## SmTe in P63/mmc, no. 194, started as wurtzite
LDA results
theoretical density: 5.931 g/cm³
avg. NN distance rNN: 3.097 Å
unit-cell edge length a: 5.365 Å
lattice constant c: 6.244 Å
shortest interatomic distance involving Sm: 3.097 Å
measured: SmTe (NaCl type, Fm-3m): density 6.4391 g/cm³ (powder, 300 K, X-ray diffraction)

## CrH3K in Pm-3m, no. 221
PBEsol results
theoretical density: 2.749 g/cm³
avg. NN distance rNN: 2.082 Å
unit-cell edge length a: 3.845 Å
average H-site bond length (2 nearest neighbors): 1.923 Å

## Cd5SSe4 in I-4m2, no. 119
PBEsol results
theoretical density: 5.490 g/cm³
avg. NN distance rNN: 2.607 Å
unit-cell edge length a: 4.273 Å
lattice constant c: 30.14 Å
average Cd-site bond length (4 nearest neighbors): 2.615 Å

## BiGeTe2 in C2/m, no. 12
PBEsol results
theoretical density: 7.713 g/cm³
avg. NN distance rNN: 3.019 Å
unit-cell edge length a: 14.78 Å
b-axis lattice constant: 8.157 Å
lattice constant c: 9.263 Å
conventional unit cell angle β: 124.1 deg

## MnNi3Al2 in I4/mmm, I4/mmm order with 67% unlike pairs
PBEsol results
theoretical density: 6.753 g/cm³
avg. NN distance rNN: 2.469 Å
unit-cell edge length a: 4.042 Å
lattice constant c: 17.16 Å

## RuCuAl in Fmmm
PBEsol results
theoretical density: 8.009 g/cm³
avg. NN distance rNN: 2.364 Å
unit-cell edge length a: 4.634 Å
b-axis lattice constant: 7.652 Å
lattice constant c: 8.963 Å
average distance from the Ru site to the atoms in its nearest-neighbour shell: 2.339 Å

## C4Fe3 in Fd-3m, no. 227
PBEsol results
theoretical density: 5.568 g/cm³
avg. NN distance rNN: 1.840 Å
unit-cell edge length a: 8.012 Å
average C-site bond length (4 nearest neighbors): 1.927 Å

## wurtzite BN
rev-vdW-DF2 results
theoretical density: 3.464 g/cm³
avg. NN distance rNN: 1.565 Å
unit-cell edge length a: 2.551 Å
lattice constant c: 4.221 Å
shortest interatomic distance involving B: 1.565 Å
measured: density 3.48 g/cm³ (wurtzite, 300 K), a = 2.55, c = 4.215 Å (wurtzite (B4), X-ray powder diffraction)